DFT results

Calculations on interstitial oxygen near the interface between amorphous HfO<sub>2</sub> and the underlying amorphous In<sub>2</sub>O<sub>3</sub> (6.8 Å into the amorphous In2O3 from interface 1, bonded to 1 In + 2 O at charge +2, bonded to 4 In at charge -2) with HSE06 (remark: one site in one model; one charge is only metastable; the glass itself may hold the carrier; includes a wider rearrangement of the stack; the defect moves or rebonds away from this site; not converged with the cell's size; its depth differs with its charge; this method missed its lab check; includes rebonding) yield an E − E<sub>V</sub> of amorphous In<sub>2</sub>O<sub>3</sub> for the vertical -1 → 0 transition of 0.07 eV, an E<sub>relax</sub> after vertical transition (-1 → 0) of 2.84 eV and a ΔQ (0/-1) of 22.8 amu^½ Å.